## K2AgOI [P4/mmm, No. 123]
DFT (PBEsol) results
shear modulus (Hill average): 17.59 GPa
Young's modulus (Hill average): 44.08 GPa
elastic constant C11: 43.58 GPa
elastic constant C12: 8.42 GPa
elastic constant C13: 19.39 GPa

## Zr2CrN [P-3m1, No. 164]
PET-OMat-S (machine-learned potential) results
shear modulus (Hill average): 60.87 GPa
Young's modulus (Hill average): 153.5 GPa
highest zone-centre vibration of the computed cell: 474.7 cm⁻¹
Poisson's ratio (Hill average): 0.261
longitudinal speed of sound in a polycrystal: 5.431 km/s
transverse speed of sound in a polycrystal: 3.089 km/s

## Ga4B2As5Sb [P3m1, No. 156]
DFT (PBEsol) results
shear modulus (Hill average): 51.12 GPa
Young's modulus (Hill average): 126.5 GPa
elastic constant C11: 150.0 GPa
elastic constant C12: 49.67 GPa
elastic constant C13: 32.30 GPa
elastic constant C33: 196.8 GPa

## ordered Sr0.5Ca1.5NF [R-3m, No. 166]
DFT (PBEsol) results
shear modulus (Hill average): 45.22 GPa
Young's modulus (Hill average): 111.7 GPa
highest zone-centre vibration of the computed cell: 502.6 cm⁻¹
energy of mixing from Sr2NF and Ca2NF in the Fd-3m structure: 21.03 meV/atom
Poisson's ratio (Hill average): 0.235
longitudinal speed of sound in a polycrystal: 6.070 km/s

## BiSb3Se2Te4 [Pm, No. 6]
rVV10 results
shear modulus (Hill average): 20.04 GPa
Young's modulus (Hill average): 50.36 GPa
highest zone-centre vibration of the computed cell: 162.6 cm⁻¹
energy of mixing from Sb2SeTe2 and Bi2SeTe2 in the R-3m structure: 1.203 meV/atom
Poisson's ratio (Hill average): 0.257

## BeCd3Te2Se2 [Cmm2, No. 35]
BEEF-vdW results
shear modulus (Hill average): 17.03 GPa
Young's modulus (Hill average): 44.97 GPa
highest zone-centre vibration of the computed cell: 394.3 cm⁻¹
energy of mixing from BeCd3Se4 and BeCd3Te4 in the P-43m structure: 15.05 meV/atom
Poisson's ratio (Hill average): 0.320
longitudinal speed of sound in a polycrystal: 3.492 km/s

## ScIn5N6 [P3m1, No. 156]
DFT (PBEsol) results
shear modulus (Hill average): 52.22 GPa
Young's modulus (Hill average): 139.1 GPa
elastic constant C11: 218.6 GPa
elastic constant C12: 111.9 GPa
elastic constant C13: 94.87 GPa

## TiIr5 [Cmmm, No. 65]
PET-OMat-S (machine-learned potential) results
shear modulus (Hill average): 181.3 GPa
Young's modulus (Hill average): 451.9 GPa
Poisson's ratio (Hill average): 0.246
longitudinal speed of sound in a polycrystal: 5.302 km/s
transverse speed of sound in a polycrystal: 3.077 km/s
elastic Debye temperature: 416.1 K

## TaVN [P-3m1, No. 164]
PET-MAD-S 1.6 (machine-learned potential) results
shear modulus (Hill average): 77.75 GPa
Young's modulus (Hill average): 210.7 GPa
elastic constant C11: 401.2 GPa
elastic constant C12: 130.6 GPa
elastic constant C13: 176.3 GPa
elastic constant C33: 417.0 GPa

## Na2SnCd2Te4 [C2/m, No. 12]
DFT (PBEsol) results
shear modulus (Hill average): 7.07 GPa
Young's modulus (Hill average): 19.07 GPa
Poisson's ratio (Hill average): 0.349
longitudinal speed of sound in a polycrystal: 2.378 km/s
transverse speed of sound in a polycrystal: 1.146 km/s

## Cs2RbBr3 [P-3m1, No. 164]
MACE-MPA-0 (machine-learned potential) results
shear modulus (Hill average): 5.18 GPa
Young's modulus (Hill average): 13.46 GPa
elastic constant C11: 17.85 GPa
elastic constant C12: 7.01 GPa
elastic constant C13: 8.77 GPa
elastic constant C33: 15.58 GPa

## TaNi2Al [P4/mmm, No. 123]
PET-OMat-S (machine-learned potential) results
shear modulus (Hill average): 75.85 GPa
Young's modulus (Hill average): 199.6 GPa
elastic constant C11: 247.1 GPa
elastic constant C12: 154.3 GPa
elastic constant C13: 144.7 GPa
elastic constant C33: 240.8 GPa